Calculated properties

## orthorhombic Ga4InP4Sb(100) surface (Imm2), 7.9 Å thick layer
HSE06 hybrid DFT results
mean distance to the nearest neighbour: 2.392 Å
distance between the film's outermost nuclei: 7.193 Å
shortest distance between two atoms: 2.326 Å

## tetragonal CuZr8(001) surface (I4/mmm), 6.3 Å thick layer
r2SCAN meta-GGA results
mean distance to the nearest neighbour: 2.945 Å
distance between the film's outermost nuclei: 4.293 Å
shortest distance between two atoms: 2.840 Å

## tetragonal VTe4(100) surface (P4/mcc), 19.1 Å thick layer
GGA-PBEsol results
mean distance to the nearest neighbour: 2.778 Å
distance between the film's outermost nuclei: 16.87 Å

## tetragonal RuMnTa2(110) surface (P4/mmm), 4.3 Å thick layer
GGA-PBEsol results
mean distance to the nearest neighbour: 2.482 Å
distance between the film's outermost nuclei: 2.104 Å
shortest distance between two atoms: 2.448 Å

## monoclinic Zr3Se4(001) surface (C2/m), 11.8 Å thick layer
r2SCAN meta-GGA results
mean distance to the nearest neighbour: 2.614 Å
distance between the film's outermost nuclei: 11.10 Å
shortest distance between two atoms: 2.519 Å

## tetragonal HgLi2SiSe4(100) surface (I-42m), 8.6 Å thick layer
HSE06 hybrid DFT results
mean distance to the nearest neighbour: 2.358 Å
distance between the film's outermost nuclei: 8.326 Å
shortest distance between two atoms: 2.245 Å

## trigonal RhBaTeO6(11-20) surface (P312), 10.5 Å thick layer
r2SCAN meta-GGA results
mean distance to the nearest neighbour: 1.964 Å
distance between the film's outermost nuclei: 10.34 Å
shortest distance between two atoms: 1.738 Å

## VSn2 (P6222), (0001) surface, 9.7 Å film
GGA-PBEsol results
remark: doubtful
mean distance to the nearest neighbour: 2.790 Å
distance between the film's outermost nuclei: 7.644 Å
shortest distance between two atoms: 2.713 Å

## Mg2PdBi (P4/mmm), (110) surface, 4.6 Å film
r2SCAN meta-GGA results
mean distance to the nearest neighbour: 2.728 Å
distance between the film's outermost nuclei: 2.799 Å
shortest distance between two atoms: 2.577 Å

## tetragonal Fe3Ta2La(101) surface (P4/mmm), 11.6 Å thick layer
r2SCAN meta-GGA results
mean distance to the nearest neighbour: 2.540 Å
distance between the film's outermost nuclei: 10.26 Å
shortest distance between two atoms: 2.358 Å

## orthorhombic Al3Ca2(100) surface (Fdd2), 5.1 Å thick layer
r2SCAN meta-GGA results
mean distance to the nearest neighbour: 2.839 Å
distance between the film's outermost nuclei: 3.989 Å
shortest distance between two atoms: 2.634 Å

## rhombohedral Al2Cu3Co2(11-20) surface (R3m), 5.2 Å thick layer
r2SCAN meta-GGA results
mean distance to the nearest neighbour: 2.414 Å
distance between the film's outermost nuclei: 4.212 Å
shortest distance between two atoms: 2.311 Å